Simulation summary

AlN, H_{i}-Zn_{Al} pair, charge +1, spin 1/2, about Cs symmetry, nucleus: N with 4 Al at 1.89 to 1.91 Å, 2.98 Å from the atom with the most spin, mean of 2 alike | HSE06 | ¹⁴N Fermi contact hyperfine constant 1.68 MHz | axial part b of the ¹⁴N hyperfine interaction (A∥ = a_iso + 2b) 2.70 MHz | C_Q(¹⁴N) 0.36 MHz | asymmetry parameter η 0.21 | Voronoi atomic spin population ρ 0.047 electrons | spin-up minus spin-down s occupation in the atom's PAW sphere 0.002 electrons
GaN, F_{i}-Be_{Ga} pair, charge -1, spin 1/2, about Cs symmetry, nucleus: N with 3 Ga at 1.87 to 1.92 Å and 1 F at 2.05 Å, with the most spin | r2SCAN on HSE06 geometries (remark: in a test radical the isotropic part was over 25% off the all-electron value) | ¹⁴N Fermi contact hyperfine constant 57.5 MHz | axial part b of the ¹⁴N hyperfine interaction (A∥ = a_iso + 2b) 38.5 MHz